Calculated properties

Ce(NH3)3Cl3 (space group P-1)
functional: r2SCAN+rVV10
VB1–VB2 splitting in the spin channel of the VBM: 0.08 eV
energy offset to the valence-band maximum of the other spin channel: 2.95 eV

ZrFe4Ir (space group F-43m)
functional: r²SCAN
average Bader volume per Zr atom: 12.7 Å³
average Bader volume per Fe atom: 12.0 Å³
average Bader volume per Ir atom: 21.3 Å³